Simulation summary

| Compound | Symmetry | Functional | Plasma energy [eV] | rms Fermi velocity ⟨v_F²⟩^(1/2) [×10⁵ m/s] | Figure of merit ρ_0λ [×10⁻¹⁶ Ω m²] | Lowest free-carrier plasma energy [eV] | ω_p,max [eV] | Resistivity–mean free path product along the best axis [×10⁻¹⁶ Ω m²] |
|---|---|---|---|---|---|---|---|---|
| IrSe2 | C2/m | r²SCAN | 1.98 | 3.55 | 47.6 | 1.29 | 2.30 | 35.4 |
| Y5Pd2As | I4/mcm | r²SCAN | 1.93 | 2.67 | 37.9 | 1.91 | 1.96 | 37.8 |